{"formula": "tetragonal tin(IV) oxide", "sg": "P4₂/nmc", "expt.": "SnO2 (P42/mnm): band gap 3.5 eV (n-type electrode)", "xc": "DFT-HSE06", "calculated band gap [eV]": 2.10}